Computed values

A substitutional Mo dopant (Mo<sub>C</sub>) in cubic diamond (carbon) (off-centre Mo configuration, q = +2, n<sub>def</sub> = 1 × 10^20 cm^-3, phonon–electron scattering omitted) was studied in r2SCAN + T-matrix and Boltzmann transport (remark: this method missed its lab check on dopants that give free carriers), where its loss of lattice thermal conductivity (LTC) at 300 K equals 83 % and its thermal resistivity increment ΔW (300 K) equals 2.1 m K/kW.

Within r2SCAN + T-matrix and Boltzmann transport, Cu replacing Si (Cu<sub>Si</sub>) in 3C-silicon carbide (charge state -1, 2 unpaired electrons, free-carrier scattering neglected, defect concentration 1 × 10²⁰ cm⁻³) (remark: this method missed its lab check on dopants that give free carriers; the defect's scattering is probably a little low; leaves out scattering by the defect's spin or reorientation; may not be converged in the phonon mesh; rough, as its electronic state depends on the k-points; sensitive to a small gap between the defect's levels) is found to have a loss of lattice thermal conductivity (LTC) at 300 K of 73 % and a thermal resistivity increment ΔW (300 K) of 5.3 m K/kW.

Na on Ga's site in wurtzite GaN (space group P63mc) (charge +1, 3 unpaired electrons, no free-carrier scattering, 1e20 defects/cm³, averaged over directions) was studied in r2SCAN + T-matrix and Boltzmann transport (remark: this method missed its lab check on dopants that give free carriers; the defect's scattering is probably a little low; leaves out scattering by the defect's spin or reorientation; the change in the bonds probably reaches beyond the atoms calculated; sensitive to a small gap between the defect's levels), where its loss of lattice thermal conductivity (LTC) at 300 K equals 65 % and its thermal resistivity increment ΔW (300 K) equals 7.7 m K/kW.

Se on Si's site in diamond cubic Si (space group Fd-3m) (neutral, 1e20 defects/cm³) was studied in PBEsol (partly with r2SCAN force constants) + T-matrix and Boltzmann transport (remark: the same calculation in r2SCAN missed its lab check; rough, as its electronic state depends on the k-points; the force constants are rough; sensitive to a small gap between the defect's levels), where its loss of lattice thermal conductivity (LTC) at 300 K equals 56 % and its thermal resistivity increment ΔW (300 K) equals 9.6 m K/kW.

Hf on In's site in wurtzite InN (space group P63mc) (charge +1, no free-carrier scattering, 1e20 defects/cm³, averaged over directions) was studied in PBEsol (partly with r2SCAN force constants) + T-matrix and Boltzmann transport (remark: the same calculation in r2SCAN missed its lab check on dopants that give free carriers; the defect's scattering is probably a little low; the host's gap nearly or wholly closes in this functional), where its loss of lattice thermal conductivity (LTC) at 300 K equals 21 % and its thermal resistivity increment ΔW (300 K) equals 2.4 m K/kW.

Within r2SCAN + T-matrix and Boltzmann transport, interstitial Pt in zinc-blende InP (space group F-43m) (neutral, 1e20 defects/cm³) (remark: this method missed its lab check; rough, as an atom is too loosely held to be harmonic) is found to have a loss of lattice thermal conductivity (LTC) at 300 K of 83 % and a thermal resistivity increment ΔW (300 K) of 74 m K/kW.

Within HSE06 (partly with r2SCAN force constants) + T-matrix and Boltzmann transport, Cr on Al's site in wurtzite AlN (space group P63mc) (neutral, 3 unpaired electrons, 1e20 defects/cm³, averaged over directions) (remark: the same calculation in r2SCAN missed its lab check; leaves out scattering by the defect's spin or reorientation; from a small supercell, whose images affect the defect strongly; the force constants are rough) is found to have a loss of lattice thermal conductivity (LTC) at 300 K of 59 % and a thermal resistivity increment ΔW (300 K) of 4.2 m K/kW.

An interstitial Ta atom (Ta<sub>i</sub>) in zinc-blende boron phosphide (q = +1, n<sub>def</sub> = 1 × 10²⁰ cm⁻³, no scattering by free carriers) was studied in PBEsol (partly with r2SCAN force constants) + T-matrix and Boltzmann transport (remark: the same calculation in r2SCAN missed its lab check on dopants that give free carriers; from a small supercell, whose images affect the defect strongly), where its loss of lattice thermal conductivity (LTC) at 300 K equals 85 % and its thermal resistivity increment ΔW (300 K) equals 11 m K/kW.

Within HSE06 (partly with r2SCAN force constants) + T-matrix and Boltzmann transport, K on In's site in ZnInGaO4 (space group R3m) (ordered model, charge -2, no free-carrier scattering, 1e20 defects/cm³, averaged over directions) (remark: the same calculation in r2SCAN missed its lab check on dopants that give free carriers; the defect's scattering is probably a little low; the real, disordered material conducts heat much less well; probably a little high, from the phonon mesh) is found to have a loss of lattice thermal conductivity (LTC) at 300 K of 13 % and a thermal resistivity increment ΔW (300 K) of 6.1 m K/kW.

Within r2SCAN + T-matrix and Boltzmann transport, As replacing O (As<sub>O</sub>) in monoclinic hafnium oxide (space group #14) (threefold-coordinated O site, charge state +5, As relaxed off-site into an interstitial–vacancy-like configuration, free-carrier scattering neglected, defect concentration 1×10²⁰ cm⁻³, directionally averaged) (remark: this method missed its lab check on dopants that give free carriers; the defect's scattering is probably a little low; the host's anharmonic force constants fit less well than usual) is found to have a loss of lattice thermal conductivity (LTC) at 300 K of 36 % and a thermal resistivity increment ΔW (300 K) of 42 m K/kW.

Within r2SCAN + T-matrix and Boltzmann transport, Cr on Ga's site in zinc-blende GaP (space group F-43m) (charge -1, 4 unpaired electrons, no free-carrier scattering, 1e20 defects/cm³) (remark: this method missed its lab check on dopants that give free carriers; the defect's scattering is probably a little low; leaves out scattering by the defect's spin or reorientation; rough, as its electronic state depends on the k-points) is found to have a loss of lattice thermal conductivity (LTC) at 300 K of 78 % and a thermal resistivity increment ΔW (300 K) of 35 m K/kW.

Within r2SCAN + T-matrix and Boltzmann transport, Sn replacing Te (Sn<sub>Te</sub>) in zinc-blende ZnTe (q = -2, n<sub>def</sub> = 1 × 10²⁰ cm⁻³, no scattering by free carriers) (remark: this method missed its lab check on dopants that give free carriers; the defect's scattering is probably a little low; the change in the bonds probably reaches beyond the atoms calculated) is found to have a loss of lattice thermal conductivity (LTC) at 300 K of 24 % and a thermal resistivity increment ΔW (300 K) of 18 m K/kW.

Within r2SCAN + T-matrix and Boltzmann transport, an interstitial Cl atom (Cl<sub>i</sub>) in cubic boron arsenide (space group #216) (q = +1, n<sub>def</sub> = 1 × 10²⁰ cm⁻³, no scattering by free carriers) (remark: this method missed its lab check on dopants that give free carriers; rough, as an atom is too loosely held to be harmonic) is found to have a loss of lattice thermal conductivity (LTC) at 300 K of 90 % and a thermal resistivity increment ΔW (300 K) of 6.1 m K/kW.

Within PBEsol (partly with r2SCAN force constants) + T-matrix and Boltzmann transport, As on O's site in wurtzite BeO (space group P63mc) (neutral, 1 unpaired electron, 1e20 defects/cm³, averaged over directions) (remark: the same calculation in r2SCAN missed its lab check; leaves out scattering by the defect's spin or reorientation; from a small supercell, whose images affect the defect strongly; rough, as an atom is too loosely held to be harmonic) is found to have a loss of lattice thermal conductivity (LTC) at 300 K of 72 % and a thermal resistivity increment ΔW (300 K) of 6.9 m K/kW.

Within HSE06 (partly with r2SCAN force constants) + T-matrix and Boltzmann transport, vanadium replacing Zn in B4 zinc oxide (charge state +1, 2 unpaired electrons, free-carrier scattering neglected, defect concentration 1 × 10²⁰ cm⁻³, directionally averaged) (remark: the same calculation in r2SCAN missed its lab check on dopants that give free carriers; the defect's scattering is probably a little low; leaves out scattering by the defect's spin or reorientation) is found to have a loss of lattice thermal conductivity (LTC) at 300 K of 8.4 % and a thermal resistivity increment ΔW (300 K) of 1.7 m K/kW.